When an isolated sheet of WSe2 (lattice fixed to that of TiSe2) is calculated with revPBE, the DOS within ~0.2 eV of E_F is 0.457 states/eV per atom.
We ran DFT (PBEsol) on CoNiAu2Sn4 (space group C2/m) (-4.5% biaxial strain in (001), no Poisson relaxation) and found that its DOS within ~0.2 eV of E_F is 0.424 states/eV per atom, its strain energy per atom is 73.86 meV per atom and its ⟨σ_∥⟩ (tension positive) is -15.57 GPa.
When AuCu3Sn4 (space group P2/m) (uniaxially strained by +3% along [100], zero transverse strain) is calculated with DFT (PBEsol) (remark: doubtful: the k-mesh, or the interpolation on it, may be too coarse), the DOS within ~0.2 eV of E_F is 0.342 states/eV per atom.
We ran r2SCAN meta-GGA on HfWTi3C5 (space group R3m) (+3% uniaxial deformation along [0001]) and found that its DOS within ~0.2 eV of E_F is 0.182 states/eV per atom.
When MoVS4 (space group P-6m2) ((0001)-plane biaxial strain: +0.5%) is calculated with PBE+D3(BJ), the DOS within ~0.2 eV of E_F is 0.298 states/eV per atom, the spin polarization near the Fermi level is -41.33 % and the largest local magnetic moment (spin contribution) is 0.693 Bohr magnetons.
When BaTiTe3 (space group P63/mmc) ((0001)-plane biaxial strain: +1%) is calculated with DFT (PBE), the DOS within ~0.2 eV of E_F is 0.462 states/eV per atom, the strain energy per atom is 1.277 meV per atom and the ⟨σ_∥⟩ (tension positive) is 0.631 GPa.
We ran WC on HfNbCrN3 (space group P3m1) and found that its DOS within ~0.2 eV of E_F is 0.359 states/eV per atom, its spin polarization near the Fermi level is -9.00 % and its largest local magnetic moment (spin contribution) is 2.048 Bohr magnetons.
When CdSnS2 (space group P4mm) is calculated with r2SCAN+rVV10 (remark: doubtful), the DOS within ~0.2 eV of E_F is 0.066 states/eV per atom.
We ran PBE+D3(BJ) on TaWS2Te2 (space group P-6m2) and found that its DOS within ~0.2 eV of E_F is 0.612 states/eV per atom.
When MoReSe4 (space group P-6m2) (at 1.5 GPa) is calculated with r2SCAN+rVV10, the DOS within ~0.2 eV of E_F is 0.588 states/eV per atom.
When NiInCu (space group I4mm) (at 3 GPa) is calculated with DFT-LDA, the DOS within ~0.2 eV of E_F is 0.476 states/eV per atom and the average electron speed at the Fermi level is 7.013 10⁵ m/s.
We ran DFT (PBE) on Mo2Ir (space group Fm-3m) and found that its DOS within ~0.2 eV of E_F is 0.964 states/eV per atom and its average electron speed at the Fermi level is 3.808 10⁵ m/s.
We ran DFT-LDA on Pd2NiPtGe4 (space group Pm) ((001)-plane biaxial strain: -1.6%) and found that its DOS within ~0.2 eV of E_F is 0.330 states/eV per atom, its strain energy per atom is 4.833 meV per atom and its ⟨σ_∥⟩ (tension positive) is -3.289 GPa.
We ran BLYP on Sr2HfNbO6 (space group P4/mmm) (at 5 GPa) and found that its DOS within ~0.2 eV of E_F is 0.251 states/eV per atom.
When TaNbIr2 (space group P4/mmm) ((001)-plane biaxial strain: +0.8%) is calculated with DFT (PBEsol), the DOS within ~0.2 eV of E_F is 0.780 states/eV per atom, the strain energy per atom is 2.619 meV per atom and the ⟨σ_∥⟩ (tension positive) is 3.667 GPa.
When FeNiB2 (space group Amm2) ((001)-plane biaxial strain: -1.5%) is calculated with DFT (PBEsol), the DOS within ~0.2 eV of E_F is 0.449 states/eV per atom, the average electron speed at the Fermi level is 3.066 10⁵ m/s, the spin polarization near the Fermi level is 5.38 %, the largest local magnetic moment (spin contribution) is 0.913 Bohr magnetons and the ⟨σ_∥⟩ (tension positive) is -8.003 GPa.